First-principles data

crystal	space group	functional	remark	result
PbZnAsSb	Cc, monoclinic	r²SCAN+rVV10	-	volume 29.2 Å³/atom
Sn2ZnCuBa2	P-6m2, hexagonal	HSE06	doubtful: it includes the strain energy of another functional's geometry	energy of formation -0.51 eV/atom
Ni6GeAs	P4/mmm	r²SCAN	-	volume 11.1 Å³/atom
PtTe	R3m, rhombohedral	rSCAN	doubtful: it includes the strain energy of another functional's geometry	energy of formation -0.28 eV/atom
NbPt2S2Se4	P3m1	rVV10	-	density of states within about 0.2 eV of the Fermi level 0.398 states/eV per atom; shear modulus (Hill average) 25.92 GPa; Young's modulus (Hill average) 65.54 GPa; elastic constant C11 138.4 GPa; elastic constant C12 44.05 GPa; elastic constant C13 26.71 GPa
PbSnSi2	R3m, rhombohedral	r²SCAN	-	elastic Debye temperature 234.8 K
Mg5TeSe4	Immm	PBEsol	-	energy of formation -1.16 eV/atom
Zn2Cd2SeS3	C2, monoclinic	DSH	-	calculated smallest direct gap 2.867 eV